Calculated properties

According to optB88-vdW//rev-vdW-DF2, CH3CH(CH)NCHCH adsorbed on Ni/Si-terminated NiSi(010) (axes b < a < c) (remark: the same calculation in rev-vdW-DF2 missed its lab check) has an E_form (ref. CH4(g), NH3(g), H2(g)) of 4.04 eV.
According to r²SCAN+rVV10//rev-vdW-DF2, AlCl4 adsorbed on Al/Ni-terminated NiAl(110) (remark: the same calculation in rev-vdW-DF2 missed its lab check) has a formation energy referenced to solid Al and gas-phase HCl and H2 of -5.58 eV.
According to optB88-vdW//rev-vdW-DF2, Rh(111) with adsorbed CH3C(C)OH (remark: the same calculation in rev-vdW-DF2 missed its lab check) has an E_form (ref. CH4(g), H2O(g), H2(g)) of 2.37 eV.
According to optB88-vdW//rev-vdW-DF2, BH2 on Cl-precovered Ru(0001) (5.9 Cl/nm²) (1.02 nm² cell) (remark: the same calculation in rev-vdW-DF2 missed its lab check on clean surfaces) has a formation energy relative to BH3(g) and H2(g) of -1.92 eV and a coverage-induced change in adsorption energy from the clean surface (positive if weaker) of 0.18 eV.
According to r²SCAN, fluorine interstitial (F_i) in low-density amorphous InGaZnO4, density 4.75 g/cc (at a site where it rests at charge -1 as a fluoride ion, with F bonded to Zn at 1.96 Å, Zn at 2.15 Å, Zn at 2.27 Å, Fermi level at the conduction band minimum, against ½F2) (remark: a learned potential made the glass; not checked against measurements; one site in one model) has an E^f (q = -1) of -3.53 eV.
At the HSE level, oxygen vacancy near the HfO2/Si(001) interface (3.8 Å into the amorphous HfO2 from interface 1, the upper (001) face of Si against HfO2, at a site bonded to 4 Hf, Fermi level at the VBM of Si, against O2 molecules) (remark: one site in one model; not checked against measurements) shows a defect formation energy E_f for q = +1 of 4.17 eV and a defect formation energy E_f for q = 0 of 5.98 eV.
At the r²SCAN level, interstitial hydrogen near the interface between amorphous Al2O3 and the underlying amorphous In3GaZn2O8 (5.8 Å into the amorphous Al2O3 from interface 1, bonded to 1 O at charge +1, bonded to 2 Al at charge -1, Fermi level at the VBM of amorphous In3GaZn2O8, against H2 molecules) (remark: one site in one model; its depth differs with its charge; not checked against measurements) shows a defect formation energy E_f for q = +1 of -1.67 eV and a defect formation energy E_f for q = -1 of 3.55 eV.
At the rev-vdW-DF2 level, Ta(CH3O)2(NH) on N-terminated ε-TaN(10-11) (remark: this method missed its lab check) shows an energy of formation from Ta(s), CH4(g), H2O(g), NH3(g) and H2(g) of -3.22 eV.
At the HISS level, nitrogen vacancy near the Si3N4/Si(001) interface (3.3 Å into the amorphous Si3N4 from interface 2, at a site bonded to 3 Si, Fermi level at the VBM of Si, against N2 molecules) (remark: one site in one model; not checked against measurements) shows a defect formation energy E_f for q = 0 of 4.41 eV and a defect formation energy E_f for q = -1 of 4.64 eV.
At the RPBE//rev-vdW-DF2 level, atomic O on the mixed Co/Si-terminated CoSi2(110) surface (remark: the same calculation in rev-vdW-DF2 missed its lab check) shows a formation energy relative to H2O(g) and H2(g) of -0.97 eV.
At the r²SCAN+rVV10//rev-vdW-DF2 level, CH2CHCH2 adsorbed on Si-terminated MnP-type RhSi(011) (axes b < a < c) (remark: the same calculation in rev-vdW-DF2 missed its lab check) shows a formation energy relative to CH4(g) and H2(g) of 2.38 eV.
According to rev-vdW-DF2, Cu(111) with adsorbed CH3CH2CH2 (remark: this method missed its lab check) has a formation energy relative to CH4(g) and H2(g) of 2.17 eV.